Calculated properties

HSE06 predicts that ordered CsI0.25Br0.75 (space group Pm-3m, #221) has a computed least direct gap of 5.19 eV. HSE06 predicts that Sr2Pb (space group Pnma, #62) has a computed least direct gap of 0.26 eV. r2SCAN predicts that Na2LiPO4 (space group Pna21) has a computed least direct gap of 5.29 eV. HSE06 gives Rb2CuSb (space group Cmcm, #63) a computed least direct gap of 1.79 eV. r2SCAN+rVV10 gives Ca2BiVO6 (space group Cmc21, #36) a computed least direct gap of 3.21 eV. PBE gives LaGeO2N (space group C2/c) (no spin) a computed least direct gap of 3.14 eV. r2SCAN predicts that CdFe2Se4 (space group I-4) has a computed least direct gap of 1.23 eV. HSE06 predicts that CaHg(CO3)2 (space group R-3) has a computed least direct gap of 4.62 eV. r2SCAN+rVV10 predicts that LiPbO(OH) (space group Pc, #7) has a computed least direct gap of 3.42 eV. r2SCAN predicts that Ge3N4 (space group P3m1, #156) has a computed least direct gap of 0.49 eV. HSE06 predicts that Cs5TlPo2S (space group Amm2, #38) has a computed least direct gap of 2.21 eV. HSE06 gives LaAuSe2 (space group Pa-3, #205) a computed least direct gap of 2.40 eV.